1. non-crystalline SiO2 with 4.1 surface OH groups per square nanometer, reaction AlH3(NMe3) → AlH3* + NMe3 (AlH3(NMe3) = trihydrido(trimethylamine)aluminium) at a full inhibitor layer of (dimethylamino)trimethylsilane (bound by SiMe3(NMe2) + H* → SiC3H9* + C2H7N; 2.8 per nm²), less one molecule per cell,, surface cell area 1.45 nm²: HSE06-D3(BJ)//r²SCAN+rVV10 (remark: not checked against measurements; from a constrained structure, not a true saddle; one patch of a glass that a learned potential made; the products lie above the transition state; the slab has a lower form) transition-state energy (relative to the separated reactants) -0.17 eV, shift of the transition-state energy by the inhibitor (inhibited less uninhibited surface, each at its best site) 0.22 eV